Calculated properties

- ScTe4 (P4/mcc): HISS+SOC density of states within about 0.2 eV of the Fermi energy 0.282 states/eV per atom
- Ti2Si (I4/mcm), (100) surface, 6.1 Å film: HSE density of states within about 0.2 eV of the Fermi energy 0.501 states/eV per atom
- Ti3Ir2NiGa3 (10-10) (P-62m), 6.1 Å film: vdW-DF-cx density of states within about 0.2 eV of the Fermi energy 1.072 states/eV per atom
- MgSc4PdCu2 (11-20) (R-3m), 7.0 Å film: r2SCAN+D3(BJ) density of states within about 0.2 eV of the Fermi energy 0.998 states/eV per atom
- TaSn3S6Se2 (Pm), ultrathin sheet, 1 layer: r2SCAN-L density of states within about 0.2 eV of the Fermi energy 0.152 states/eV per atom
- IrPt (P4/nmm), (100) surface, 5.5 Å film: GGA-PBEsol density of states within about 0.2 eV of the Fermi energy 1.149 states/eV per atom
- Li3PrSb2 (P-3m1): LDA+U density of states within about 0.2 eV of the Fermi energy 0.060 states/eV per atom, spin polarisation in the vicinity of the Fermi level 25.73 %, largest local magnetic moment (spin contribution) 1.942 μB
- Sc2CoGa (Fm-3m): SOGGA (remark: not the ground state) density of states within about 0.2 eV of the Fermi energy 0.630 states/eV per atom, average Fermi velocity 4.198 10⁵ m/s, spin polarisation in the vicinity of the Fermi level -2.10 %